Computed values

GeO3Si in No. 221, using the GeTiO3 cell parameters by hybrid DFT (HSE06) -> optical absorption threshold at 10 per micron 3.994 eV, R(589 nm) 17.04 %, extinction coefficient at 589 nm 0.000, refractive index at a wavelength of 193 nm 2.328, extinction coefficient at 193 nm 1.996